Calculated properties

HSE06 + Boltzmann transport with a constant mean free path predicts that Ti2CS MAX phase (r2SCAN-optimized geometry) (remark: the same calculation in r2SCAN missed its lab check) has a single-band carrier concentration at 295 K from the absolute value of the mean RH of 0.351 ×10²² cm⁻³ and a μH/λ at 295 K (mean free path λ in nm) of 5.95 cm²/Vs. r²SCAN + SOC + Boltzmann transport with a constant mean free path gives Li4Ba3Sb4 [Immm] (r2SCAN-optimized geometry with lattice parameters a < b < c) (remark: the same calculation in r2SCAN missed its lab check; without dispersion, so weakly bound layers or chains may lie too far apart; its Fermi surface is small, so slight doping could change this greatly; it has a gap, or nearly one, in some functional, so may be no metal; so anisotropic that a polycrystal's value can lie far from the mean) a single-band carrier concentration at 295 K from the absolute value of the mean RH of 0.0155 ×10²² cm⁻³ and a μH/λ at 295 K (mean free path λ in nm) of 12.9 cm²/Vs.